{"compound": "Zr₂GaC(112̄0) surface", "space_group": "No. 160", "system": "6.6-Å-thick slab", "method": "r2SCAN+SOC", "E_vac − EF [eV]": 2.70}
{"compound": "Hf₂Si(100) surface", "space_group": "No. 140", "system": "6.5-Å-thick slab", "method": "DFT (LDA)", "E_vac − EF [eV]": 2.68}
{"compound": "Ir₄InSe₈(001) surface", "space_group": "No. 216", "system": "5.3-Å-thick slab", "method": "hybrid DFT (HSE06)", "E_vac − EF [eV]": 4.88}
{"compound": "Ir₂Ni(010) surface", "space_group": "No. 71", "system": "12.9-Å-thick slab", "method": "rev-vdW-DF2", "E_vac − EF [eV]": 5.74}